Calculated properties

MnFeCo2 (P2/m) by PBE -> volume per atom 12 Å³/atom
InCrF4 (No. 215) by PBE -> total magnetic moment per atom 0.5 μB/atom
Fe2PtCo (No. 47) by PBEsol -> E_form -0.1 eV atom⁻¹
GeSn2C3 (No. 156), at 8 GPa by rev-vdW-DF2 -> lattice constant a 2.976 Å, c-axis lattice parameter 10.96 Å, mass per unit volume 6.839 g/cm^3, average nearest-neighbor distance ⟨d_NN⟩ 1.962 Å, shortest C–X distance (X in the first shell) 1.445 Å, largest C–ligand distance in the first coordination shell 1.794 Å
CdZnSe2 (No. 156) by Stillinger-Weber (force field) -> bulk modulus K 60 GPa
BaGeSi (No. 160) by TPSS -> density of states N(E) averaged over approximately E_F ± 0.2 eV 0.281 states/eV per atom, Fermi-surface average of v_F 3.921 10⁵ m/s
sodium tantalate (No. 161) by PBEsol -> Voigt–Reuss–Hill shear modulus 67.68 GPa, Young's modulus (Voigt–Reuss–Hill average) 174.3 GPa, C11 258.9 GPa, C12 69.49 GPa, C13 84.49 GPa, C33 235.7 GPa
IrPt7Si8 (No. 6), -1.5% biaxial strain in the (100) plane by PBE -> volume per atom 15 Å³/atom
InAlPAs (Pmm2), +1.5% biaxial strain in the (001) plane by PW91 -> theoretical VBM–CBM gap 0.9 eV
Al2PSb (R3m) by revTPSS -> volume per atom 25 Å³/atom
RuCo2Ni3Si3 (Amm2) by PBEsol -> volume per atom 11 Å³/atom
GeSi15 (No. 38), +1% biaxial strain in the (010) plane by r2SCAN -> theoretical direct gap E_g,dir 0.786 eV
HfSnO4 (Pnc2) by LDA+U -> effective mass of electrons 0.43 m₀
GeSi3C (No. 8) by PET-OMat-S (machine-learned potential) -> volume per atom 17 Å³/atom
InGa3Se3S (No. 156) by PBE+D3(BJ) -> bulk modulus K 30 GPa
AsSbSe3, isolated sheet by PET-OMat-S+D3(BJ) (machine-learned potential) -> frequency of the lowest Γ-point optical mode (negative values denote imaginary frequencies) 55.81 cm^-1